1. melt-quenched amorphous InGaZnO4 (quench rate 270 K/ps), O atom (bonded to 2 In, 1 Ga and 1 Zn; to 1 In, 1 Ga and 1 Zn without the defect; 3.81 Å from the defect) at an O vacancy (charge 0; the missing O was bonded to 1 In, 1 Ga and 2 Zn; nearest metals In at 1.6 Å, Zn at 1.8 Å, Ga at 2.3 Å, Zn at 2.8 Å and Ga at 3.4 Å): HSE06 on r2SCAN geometries (remark: such values missed their lab check; a learned potential made the glass) ¹⁷O quadrupolar coupling constant C_Q -3.38 MHz